{"formula": "2H-molybdenum(IV) selenide", "sg": "P6₃/mmc", "case": "point defect Pd(Mo)", "xc": "G₀W₀@r2SCAN + r2SCAN+rVV10 relaxation energies", "remark": "less sure for a partly filled d or f shell; a doubtful quasiparticle; not converged with the cell's size; not checked against measurements", "(+/0) defect level above the top of the valence band [eV]": 0.22}
{"formula": "ordered Hf₀.₅Zr₀.₅O₂", "sg": "P2₁", "case": "point defect Ptᵢ, ordered alloy", "xc": "r2SCAN with HSE06 band edges", "remark": "a lower state may be missing; spin-orbit coupling matters here, and is left out; less sure for a partly filled d or f shell; the host's gap may be too narrow", "(2+/0) defect level above the top of the valence band [eV]": 2.90, "(2+/0) defect level below the bottom of the conduction band [eV]": 2.80}
{"formula": "Dy2O3", "sg": "Ia-3", "case": "Pt on Dy's site, on the 24d site with 6 O neighbours at a mean 2.28 Å", "xc": "r2SCAN with HSE06 band edges", "remark": "spin-orbit coupling matters here, and is left out; less sure for a partly filled d or f shell; the host's gap may be too narrow", "(2+/+) defect level above the top of the valence band [eV]": 1.20, "(2+/+) defect level below the bottom of the conduction band [eV]": 4.25, "(-/3-) defect level above the top of the valence band [eV]": 3.78, "(-/3-) defect level below the bottom of the conduction band [eV]": 1.67}
{"formula": "wurtzite GaN", "sg": "P63mc", "case": "Fe on Ga's site next to a vacancy of N, net spin 4 μB at charge +2 and 5 μB at charge +1", "xc": "HSE06", "(2+/+) defect level above the top of the valence band [eV]": 0.74, "(2+/+) defect level below the bottom of the conduction band [eV]": 2.48}